First-principles data

formula, method, remark, result
"non-crystalline SnO2–MgO–Ga2O3 (60 mol% SnO2, 28.9 mol% MgO, 11.1 mol% Ga2O3)", r²SCAN+rVV10, a learned potential made the glass, specific heat capacity in the harmonic approximation at 500 K 0.528 J g⁻¹ K⁻¹; specific heat capacity in the harmonic approximation at 600 K 0.547 J g⁻¹ K⁻¹
"non-crystalline HfO2–BaO–Sc2O3 (61.5 mol% HfO2, 35.9 mol% BaO, 2.6 mol% Sc2O3)", r²SCAN+rVV10, a learned potential made the glass, specific heat capacity in the harmonic approximation at 100 K 0.140 J g⁻¹ K⁻¹; specific heat capacity in the harmonic approximation at 150 K 0.194 J g⁻¹ K⁻¹; specific heat capacity in the harmonic approximation at 200 K 0.235 J g⁻¹ K⁻¹; specific heat capacity in the harmonic approximation at 250 K 0.265 J g⁻¹ K⁻¹; specific heat capacity in the harmonic approximation at room temperature 0.286 J g⁻¹ K⁻¹; specific heat capacity in the harmonic approximation at 400 K 0.312 J g⁻¹ K⁻¹
non-crystalline Si0.54Mg0.27B0.1Ca0.09O1.1N0.33, r²SCAN+rVV10, a learned potential made the glass, specific heat capacity in the harmonic approximation at 100 K 0.260 J g⁻¹ K⁻¹; specific heat capacity in the harmonic approximation at 150 K 0.427 J g⁻¹ K⁻¹; specific heat capacity in the harmonic approximation at 200 K 0.566 J g⁻¹ K⁻¹; specific heat capacity in the harmonic approximation at 250 K 0.680 J g⁻¹ K⁻¹; specific heat capacity in the harmonic approximation at room temperature 0.773 J g⁻¹ K⁻¹; specific heat capacity in the harmonic approximation at 400 K 0.910 J g⁻¹ K⁻¹
non-crystalline Al0.48La0.23B0.16Si0.13O0.93N0.42, r²SCAN+rVV10, a learned potential made the glass, specific heat capacity in the harmonic approximation at 100 K 0.195 J g⁻¹ K⁻¹; specific heat capacity in the harmonic approximation at 150 K 0.305 J g⁻¹ K⁻¹; specific heat capacity in the harmonic approximation at 200 K 0.398 J g⁻¹ K⁻¹; specific heat capacity in the harmonic approximation at 250 K 0.475 J g⁻¹ K⁻¹; specific heat capacity in the harmonic approximation at room temperature 0.537 J g⁻¹ K⁻¹; specific heat capacity in the harmonic approximation at 400 K 0.626 J g⁻¹ K⁻¹
amorphous Zr67Cu33, r²SCAN, a learned potential made the glass, specific heat capacity in the harmonic approximation at 100 K 0.218 J g⁻¹ K⁻¹; specific heat capacity in the harmonic approximation at 150 K 0.259 J g⁻¹ K⁻¹; specific heat capacity in the harmonic approximation at 200 K 0.277 J g⁻¹ K⁻¹; specific heat capacity in the harmonic approximation at 250 K 0.286 J g⁻¹ K⁻¹; specific heat capacity in the harmonic approximation at room temperature 0.291 J g⁻¹ K⁻¹; specific heat capacity in the harmonic approximation at 400 K 0.297 J g⁻¹ K⁻¹
"non-crystalline In2O3–SiO2 (53.8 mol% In2O3, 46.2 mol% SiO2)", r²SCAN+rVV10, a learned potential made the glass, specific heat capacity in the harmonic approximation at 100 K 0.183 J g⁻¹ K⁻¹; specific heat capacity in the harmonic approximation at 150 K 0.265 J g⁻¹ K⁻¹; specific heat capacity in the harmonic approximation at 200 K 0.329 J g⁻¹ K⁻¹; specific heat capacity in the harmonic approximation at 250 K 0.378 J g⁻¹ K⁻¹; specific heat capacity in the harmonic approximation at room temperature 0.416 J g⁻¹ K⁻¹; specific heat capacity in the harmonic approximation at 400 K 0.467 J g⁻¹ K⁻¹
a-Fe77W8B15 (at.%), r²SCAN, a learned potential made the glass, specific heat capacity in the harmonic approximation at 500 K 0.396 J g⁻¹ K⁻¹; specific heat capacity in the harmonic approximation at 600 K 0.402 J g⁻¹ K⁻¹
amorphous Hf61Zr32Y7 oxide, r²SCAN+rVV10, a learned potential made the glass, specific heat capacity in the harmonic approximation at 500 K 0.377 J g⁻¹ K⁻¹; specific heat capacity in the harmonic approximation at 600 K 0.389 J g⁻¹ K⁻¹